Simulation summary

Q: What does PET-OMat-S (machine-learned potential) give for Mg3La2YAg3 (Amm2)?
A: The bulk modulus B is 48 GPa.

Q: What does GGA-PBEsol give for ordered CdSn0.5Si0.5P2 (I-4)?
A: The bulk modulus B is 73 GPa.

Task: estimate the r²SCAN result for GdYPd6In intermetallic (P3m1).
Answer: bulk modulus B 120 GPa

Q: What does r²SCAN give for CrPd8 intermetallic (I4/mmm) (remark: not the ground state)?
A: The bulk modulus B is 176 GPa.

Task: estimate the GGA-PBEsol result for ordered Hf0.2Zr0.2Ti0.6N (I4mm).
Answer: bulk modulus B 280 GPa

Q: What does rVV10 give for MgCd2Cl6 (C2/m)?
A: The bulk modulus B is 25 GPa.

Q: What does PET-OMAD-S (machine-learned potential) give for Zr2Nb2Ru intermetallic (R3m)?
A: The bulk modulus B is 145 GPa.

Q: What does GGA-PBEsol give for Ta2Pd intermetallic (P4/nmm)?
A: The bulk modulus B is 218 GPa.